| compound | symmetry | system | theory | remark | result |
|---|---|---|---|---|---|
| NiAl6TiO12 | P-1 | - | r2SCAN | - | bulk elastic modulus 243 GPa |
| TlNbV2O8 | P21/m | - | r2SCAN | - | shear modulus G 10 GPa; Young's modulus of elasticity 26 GPa |
| tetragonal Ir1 Ni8 | I4/mmm | - | r2SCAN | - | formation energy per atom 0.01 eV per atom |
| Ta2NbC3 | Immm | - | r2SCAN | - | shear modulus G 227 GPa; Young's modulus of elasticity 555 GPa |
| Ca3C16Cl2 | R-3m | - | r2SCAN+rVV10 | - | shear modulus G 79 GPa; Young's modulus of elasticity 197 GPa |
| CuMg2InSe4 | Cm | neutral Cu vacancy | r2SCAN+rVV10 | - | ΔM_tot per vacancy 0.62 μ_B |
| rhombohedral Ga1 In1 N2 (02-21) surface | R3m | - | r2SCAN | may be polar | surface energy per unit area 1.76 J/m² |
| monoclinic Al1 Na1 Ni2 O6 | C2/m | - | r2SCAN | - | formation energy per atom -1.73 eV per atom |
| Cr5IrTa6O24 | P2/m | (20-1) surface, on: cation | r2SCAN+U | - | H2O adsorption energy at a metal or metalloid cation site -1.58 eV; NH3 adsorption energy at a metal or metalloid cation site -2.45 eV; H2O adsorption energy minus NH3 adsorption energy on a metal/metalloid cation 0.86 eV |
| triclinic As1 Ge2 N39 Si18 Zn20 | P1 | - | r2SCAN | - | high-frequency dielectric constant ε_∞ (r2SCAN) 5.04 |
| monoclinic Al1 Be1 Ga1 Ge1 N4 | Pc | - | r2SCAN | - | bulk elastic modulus 203 GPa |
| rhombohedral Bi4 Br21 Sb3 | R3 | - | HSE06 | - | theoretical lowest direct bandgap 2.41 eV; theoretical E_gap with SO coupling 1.49 eV |
| cubic As2 S9 (1 0 0) surface | I213 | - | r2SCAN+rVV10 | - | E_vac − E_F 5.82 eV |
| Au2TeCl6 | C2/m | - | r2SCAN+rVV10 | - | magnetic moment per atom 0.00 Bohr magnetons per atom |
| orthorhombic Al1 As2 In1 | Pna21 | - | HSE06 | - | formation energy per atom -0.47 eV per atom |
| tetragonal B6 C3 Ni6 Tb1 Y2 | I4/mmm | - | r2SCAN | - | cell volume per atom 10.8 Å^3/atom |